Formula; Symmetry; Method; Bulk modulus [GPa]; experiment
RbLi2InBr5Cl; P1; DFT (PBEsol); 14; -
MgZnTh2N4; Pmm2; PET-OMat-S+D3(BJ) (machine-learned potential); 107; -
rock-salt SnTe; -; DFT (PBEsol); 48; bulk modulus = 43.5 GPa (cubic, 300 K)
Pb2SiGe2; Cm; DFT (PBEsol); 47; -
HfRhBi; F-43m; SevenNet-l3i5+D3(BJ) (machine-learned potential); 145; -
Na3F2Cl; P-3m1; WC; 33; -
ordered Hg0.75Zn0.25Te; I-42m; PET-MAD-S 1.6 (machine-learned potential); 41; -
SrSc2HfO6; P-3m1; DFT (PBEsol); 151; -